Computed values

interstitial H near the SiO2/4H-SiC interfaces on both polar faces, 4.1 Å into the amorphous SiO2 from interface 2, the C face, (000-1), of 4H-SiC against SiO2, bonded to 1 O at charge +1, bonded to 1 Si at charge -1 / HSE06 (remark: one site in one model; a metastable level; this method missed its lab check) / 0/-1 trap level above the valence band edge of amorphous SiO2: 4.36 eV / trap depth below the conduction band of amorphous SiO2, 0/-1 transition: 3.11 eV